Calculated properties

[PBEsol] Ti3RePd2 in P4/mmm, constrained to the Ti3ReNi2 lattice: lowest q = 0 optical phonon frequency ν_opt (minus sign if imaginary) = 109.7 1/cm